Q: What does r²SCAN give for BeB₉O₁₃(OH)₃ in P1, #1?
A: The density is 2.97 g/cm³, the energy above competing phases is 35 meV/atom and the cohesive energy is 6.19 eV/atom.

Task: estimate the r²SCAN result for NiAl₃Ge₃ in P3m1, #156.
Answer: density 4.47 g/cm³, energy above competing phases 46 meV/atom, cohesive energy 4.06 eV/atom and states at Fermi level 0.20 per eV per atom